amorphous HfO2 with 6.7 OH/nm², reaction O-H* + HfCp(OMe)3 → O-Hf(C5H5)(OMe)2* + MeOH (HfCp(OMe)3 = (cyclopentadienyl)trimethoxohafnium) at a full inhibitor layer of butanethiol (bound by BuSH + OH* → C4H9S* + H2O; 3.3 per nm²), less one molecule per cell,, 1.19 nm² cell, gas at 10 Pa / transition-state theory on rev-vdW-DF2//r2SCAN+rVV10 (remark: not checked against measurements; one patch of a glass that a learned potential made; with estimated vibrations) / Arrhenius activation energy of the surface reaction starting from the adsorbed state at 250 °C: 0.58 eV / log10 of the rate constant from the adsorbed state in s⁻¹ at 250 °C: 7.5 / common logarithm of the rate coefficient for the reverse process (per second) at 250 °C: 13.0 / log10 of the fraction of impinging molecules that react at 250 °C: -2.6